aqueous conversion of [Pd(C2H6NO)(H2O)2]⁺ (square planar, singlet, ligand bound by 1 alcohol O and 1 amine N) to [Pd(C2H7NO)(OH)(H2O)]⁺ (square planar, singlet, ligand bound by 1 alcohol OH and 1 amine N, protonated at coordinated alcohol O), balanced by liquid water; ligand, in any protonation state: ethanolamine | ωB97M-V/SMD//B3LYP-D4 with no outer waters (remark: not checked against measurements) | standard Gibbs free energy change at 25 °C 5.6 kJ mol⁻¹
Al1 As4 In3 (space group P-43m, cubic), point defect Pd_i, alloy with an ordered atomic arrangement | r2SCAN+rVV10 | Bader charge of the Pd atom in charge state +1 -0.35 e | Bader charge of the Pd atom in charge state 0 -0.49 e
Al1 N1, S_N-Hf_Al associate, charge +1, spin 1/2, about Cs symmetry, nucleus: S with 3 Al at 2.21 Å and 1 Hf at 2.41 Å, part of the defect, 2.41 Å from the atom with the most spin | DFT-HSE06 (remark: the isotropic part lacks core polarization) | smallest-magnitude principal value of the ³³S hyperfine tensor -11.2 MHz | intermediate-magnitude principal value of the ³³S hyperfine tensor -12.2 MHz | sulfur-33 hyperfine interaction principal value of greatest magnitude -14.2 MHz
gaseous AsMe2(tBu), name: (tert-butyl)dimethylarsine | ωB97X-D3(BJ) | charge on the As atom from Hirshfeld population analysis (HPA) 0.16 e | q_Hirshfeld per Me ligand -0.06 e | total Hirshfeld charge of the C(CH₃)₃ moiety -0.04 e
W (space group Im-3m, cubic), V randomly substituted for W, defect-to-lattice-site ratio 25.0:100 | r2SCAN on PBEsol geometries | approx. W share of PDOS(EF) 66 % | approx. V share of PDOS(EF) 34 %
ligand loss from adsorbed Mo(N(CH3)2)4 to adsorbed Mo(N(CH3)2)3 plus adsorbed N(CH3)2 on the (110) face of molybdenum precovered with 14.3 Zn per nm², supercell area of 1.75 nm² | harmonic transition-state theory on r2SCAN+rVV10//rev-vdW-DF2 (remark: the same calculation in rev-vdW-DF2 missed its lab check on clean surfaces' barriers; DFT didn't follow the whole path; may be too fast, as any rise to the separated fragments isn't counted) | log10 of the forward rate coefficient in s⁻¹ at 200 °C 5.8 | log10 of the forward rate coefficient in s⁻¹ at 300 °C 6.3 | log10 of the forward rate coefficient in s⁻¹ at 400 °C 6.7 | log10 of the reactive uptake coefficient per gas-surface collision at T = 300 °C -2.1
halite-structure MgO with 2 Zr and 2 vacancies on the Mg sublattice per 16 formula units, lowest-energy configuration located, stress-free, space-group symmetry C2/m, apc ≤ bpc ≤ cpc, clamped single domain at 0 K | DFT-PBEsol (remark: not checked against measurements; r2SCAN+rVV10 misses the rise in permittivity seen in real (Be,Mg)O films) | differential permittivity along c averaged over fields from −1 to +1 MV/cm 14.7 | field-induced polarization at 1 MV/cm along the c axis 1.22 μC/cm2 | energy storage density at 1 MV/cm along c 0.61 J/cm³
Ta at the Σ3(111)[1-10] coherent twin boundary in fcc Rh, dopant on Rh site, 1.33 dopant atoms/nm² | DFT-r2SCAN | minimum Ta-Rh internuclear distance 2.68 Å | Bader charge of the Ta solute 1.62 e | normal expansion relative to the clean grain boundary 0.02 Å